Computed values

Be₄TeO₃ (space group #215) | HSE06 hybrid DFT (remark: doubtful: it includes the strain energy of another functional's geometry) | energy of mixing from BeTe and BeO in the F-43m structure: 801.3 meV/atom
Be₂TeO (space group #115) | DFT-LDA (remark: doubtful: it includes the strain energy of another functional's geometry) | energy of mixing from BeTe and BeO in the F-43m structure: 699.8 meV/atom